With SevenNet-0 (machine-learned potential), we obtain for LiAlSiGeO₆ (space group P2, #3) a mean atomic volume of 14.2 A^3/atom. With r2SCAN, we obtain for Y3PTe2 (space group P-3m1) a mean atomic volume of 27.1 A^3/atom. With r2SCAN+D3(BJ), we obtain for GeSSe (space group P2₁/c, #14) a mean atomic volume of 26.1 A^3/atom. Calculations on TiNb₂Si₃Ge₃ (space group C2, #5) with r2SCAN+SOC yield a mean atomic volume of 15.2 A^3/atom. Calculations on RhAg₃Zn₄ (space group P4/mmm, #123) with r2SCAN yield a mean atomic volume of 14.9 A^3/atom. Calculations on ordered ZrS₀.₅SeTe₀.₅ (space group Cm, #8) with rVV10 yield a mean atomic volume of 27.1 A^3/atom. With PBEsol, we obtain for Nb₈Fe (space group Fmmm, #69) a mean atomic volume of 16.6 A^3/atom. Calculations on GeSi2N4 (space group P21/m) with PBEsol yield a mean atomic volume of 11.1 A^3/atom.